Calculated properties

r2SCAN+SOC predicts that TaW₂ReP₄ (P6̄m2, no. 187) has a volume of 14.7 A^3/atom.
r2SCAN meta-GGA gives ZrTi₂NbGe₂ (P4mm, no. 99) a volume of 17.2 A^3/atom.
DFT-LDA gives GaAl₃N₃As (P3m1, no. 156) ((0001) plane strained biaxially by -1.6%) a volume of 12.7 A^3/atom.
HSE06 hybrid DFT predicts that Cd₂Al (Cmmm, no. 65) has a volume of 20.7 A^3/atom.
PET-MAD-S 1.6 (machine-learned potential) predicts that La₂PtAl (Amm2, no. 38) has a volume of 27.0 A^3/atom.
PET-OMat-S (machine-learned potential) predicts that Sc₂NiP (Amm2, no. 38) has a volume of 16.8 A^3/atom.
HSE06+D3(BJ) gives SnCl₃Br (Pmn2₁, no. 31) a volume of 32.3 A^3/atom.
DFT (PBEsol) predicts that MgInP (P3m1) has a volume of 22.0 A^3/atom.
r2SCAN meta-GGA gives ScZrRhCu (F4̄3m, no. 216) (at 3 GPa) a volume of 16.8 A^3/atom.
DFT-LDA gives NaZn₂AlO₄ (I4̄2m, no. 121) a volume of 11.3 A^3/atom.
r2SCAN meta-GGA predicts that BaMg3SnN4 (Cm) has a volume of 14.7 A^3/atom.
r2SCAN meta-GGA gives Fe₅Ga (Cmmm, no. 65) ((001) plane strained biaxially by +0.8%) a volume of 12.1 A^3/atom.